We ran LDA on corundum V2O3 in R-3c and found that its crystal density is 5.499 g/cm³, its mean NN distance is 1.921 Å, its unit cell dimension a is 4.707 Å, its lattice parameter c is 14.15 Å and its average V-site bond length (6 nearest neighbors) is 1.961 Å. As measured, it has a density of 4.87 g/cm³ (corundum, given as specific gravity) and a = 4.952, c = 14.005 Å (corundum, 298 K).

When ordered In0.2Al0.8N in R3m, rhombohedral is calculated with PBE, the crystal density is 4.171 g/cm³, the mean NN distance is 1.917 Å, the unit cell dimension a is 3.195 Å, the lattice parameter c is 39.56 Å and the average Al-site bond length (4 nearest neighbors) is 1.931 Å.

We ran r2SCAN on Hf2VNiSi4 in Pm, monoclinic and found that its crystal density is 7.794 g/cm³, its mean NN distance is 2.432 Å, its unit cell dimension a is 4.860 Å, its lattice parameter b is 3.704 Å, its lattice parameter c is 6.919 Å and its cell angle beta (conventional cell) is 97.98 deg.

When Ta2NbAl6 in C222, orthorhombic is calculated with PBEsol, the crystal density is 6.887 g/cm³, the mean NN distance is 2.704 Å, the unit cell dimension a is 4.948 Å, the lattice parameter b is 8.666 Å, the lattice parameter c is 6.936 Å and the average Al-site bond length (10 nearest neighbors) is 2.816 Å.

We ran r2SCAN on YSc2N3 in P21/m, monoclinic and found that its crystal density is 4.872 g/cm³, its mean NN distance is 2.266 Å, its unit cell dimension a is 5.702 Å, its lattice parameter b is 3.284 Å, its lattice parameter c is 8.040 Å and its cell angle beta (conventional cell) is 90.00 deg.

We ran PBE on LiLu2ZnIn2 in P-6m2 and found that its crystal density is 8.110 g/cm³, its mean NN distance is 2.889 Å, its unit cell dimension a is 4.719 Å, its lattice parameter c is 6.920 Å and its average Lu-site bond length (14 nearest neighbors) is 3.261 Å.

When TiIrAl in P3m1, trigonal is calculated with PBE, the crystal density is 9.603 g/cm³, the mean NN distance is 2.674 Å, the unit cell dimension a is 2.859 Å, the lattice parameter c is 6.523 Å and the average Ir-site bond length (12 nearest neighbors) is 2.769 Å.

We ran PBEsol on MgHgHF3 in Cmcm, orthorhombic and found that its crystal density is 5.898 g/cm³, its mean NN distance is 1.838 Å, its unit cell dimension a is 7.160 Å, its lattice parameter b is 6.186 Å, its lattice parameter c is 7.193 Å and its mean radius of the first coordination shell around the mercury site is 1.649 Å.